Formula	System	Functional	Remark	Result
fluorinated rutile SnO$_{2}$(110) (4.7 terminal F/nm², 4.7 bridging F/nm²)	etch step *SnF + *O + HF(g) + H2O(g) → *SnF-F + *O-H + H2O(g) (HF splitting its H-F bond over SnF and O, with H2O as the proton's relay), lateral cell area of 1.29 nm²	r2SCAN+rVV10	sensitive to the slab's thickness; the saddle covers only a later part of the step	Bader charge of the reacting Sn atom at the transition state 2.66 e; Bader charge of the reacting F atom at the transition state -0.71 e
β-Si$_{3}$N$_{4}$(0001) surface with 6.0 NH$_{2}$ groups and 6.0 NH groups per nm²	etch step (*N)2SnF2 + HF(g) + H2O(g) → (*N)SnF3···*NH + H2O(g) (HF adding across the Sn-N back bond, with H2O as the proton's relay; once the site has reacted with 1 HF; Sn in place of the reacting Si atom; the site also has a dative bond to *NH2), periodic slab with a lateral area of 1.50 nm²	r2SCAN+rVV10	charges from the smooth valence density	Bader charge of the reacting Sn atom at the transition state 2.48 e; Bader charge of the reacting N atom at the transition state -2.06 e; Bader charge of the reacting F atom at the transition state -0.78 e; Bader charge of the reacting O atom at the transition state -1.30 e
SnF4(001)	ligand transfer F* + TiCl4 → Cl* + TiFCl3, which hands Cl to a top Sn atom (originally bonded to 6 F), 1.65 nm² cell	r2SCAN+rVV10	-	Bader charge of the reacting Sn atom at the transition state 2.83 e; Bader charge of the reacting F atom at the transition state -0.72 e; Bader charge of the reacting Ti atom at the transition state 2.07 e; Bader charge of the reacting Cl atom at the transition state -0.56 e